DFT results

Compound  System  Theory  Remark  Result
bare MgO(100) surface  one impact of a neutral 35 eV Ar atom, incident along the normal, aimed at a point 0.1 Å from the middle of the widest gap between the top atoms, on a line that passes 1.40 Å from O at the top and 1.45 Å from Mg at the top, slab at 0 K  r2SCAN molecular dynamics  one trajectory, not a mean  max. Ar depth relative to the highest host atom (positive below, negative above) 0.73 Å; minimum projectile–Mg separation during the impact 1.73 Å; minimum projectile–O separation during the impact 1.81 Å
initially clean Si(100)-p(2×2) buckled-dimer surface with F at a coverage of 13.5 × 10¹⁴ cm⁻²  one impact of a neutral 50 eV Ar atom, incident at 30° from the normal, on a line that passes 1.53 Å from F 1.0 Å above the top and 1.74 Å from F 0.9 Å above the top, slab at 0 K  r2SCAN molecular dynamics  one trajectory, not a mean  max. Ar depth relative to the highest host atom (positive below, negative above) 2.03 Å; minimum projectile–F separation during the impact 1.63 Å; minimum projectile–Si separation during the impact 1.51 Å; peak recoil kinetic energy of any single Si atom in the slab 8.89 eV; peak recoil kinetic energy of any single F atom in the slab 11.69 eV